Simulation summary

Task: estimate the transition-state theory on RPBE with PBEsol's prefactor result for a single molybdenum adatom at an A-type step, with its square microfacet, on Rh(111) (remark: the same calculation in r2SCAN+rVV10 missed its lab check on barriers; the adatom is metastable, as it's lower once it enters or rearranges the surface).
Answer: rate per path of hopping along the step's foot (25 °C) 0.14 s⁻¹, rate per path of hopping along the step's foot (100 °C) 72 s⁻¹, rate per path of hopping along the step's foot (250 °C) 87000 s⁻¹ and rate per path of hopping along the step's foot (400 °C) 4.5e+06 s⁻¹

Task: estimate the transition-state theory on PBEsol with r2SCAN+rVV10's prefactor result for an isolated Cu adatom at an Mg-alloyed B-type step edge on Cu(111) (Mg in alternate edge sites) (remark: the same calculation in r2SCAN+rVV10 missed its lab check on barriers; the adatom is metastable, as it's lower once it enters or rearranges the surface; the added element's arrangement is assumed).
Answer: rate per path of hopping along the step's foot (25 °C) 60000 s⁻¹, rate per path of hopping along the step's foot (100 °C) 2.1e+06 s⁻¹, rate per path of hopping along the step's foot (250 °C) 1.2e+08 s⁻¹ and rate per path of hopping along the step's foot (400 °C) 1.1e+09 s⁻¹